With DFT (PBEsol), we obtain for a neutral copper-on-cadmium antisite defect in YbCu$_{4}$Cd [F$\bar{4}$3m, cubic] (24-atom supercell, referenced to the pure elements) a defect formation energy of 0.6 eV.
Calculations on Ba2MgAu3Zn4 [P-4m2] with hybrid DFT (HSE06) yield a N(E) within ~0.4 eV of E$_{F}$ of 0.451 states/eV per atom.
Calculations on a two-dimensional structure of Ca$_{2}$HgI$_{4}$ [R$\bar{3}$m, rhombohedral] (1L nanosheet) with hybrid DFT (HSE06) yield an electron affinity χ of 2.4 eV.
With r²SCAN+SOC, we obtain for a (100)-oriented surface of Ta$_{2}$NbW$_{5}$ [I4/mmm, tetragonal] (film thickness 11.3 Å) (remark: doubtful) a N(E) within ~0.2 eV of E$_{F}$ of 0.609 states/eV per atom.